| formula | symmetry | theory | remark | ω_max(Γ) [cm⁻¹] |
|---|---|---|---|---|
| InGaN₂ | P3m1, No. 156 | DFT-PBEsol | without LO-TO splitting | 647 |